Simulation summary

formula	system	functional	remark	shortest adsorbate-to-substrate O–Ir bond distance [Å]	max. O-O bond length (adsorbate) [Å]
O$_3$ adsorbed on Ir(111) precovered with hexafluoroacetylacetonate at 1.9 per nm²	1.61 nm² cell, hfac: hexafluoroacetylacetonate	rev-vdW-DF2	the layer rearranges into a higher form than its reference, and a lower one may exist; an adsorbed state may be short-lived; it may split as it lands	1.98	1.45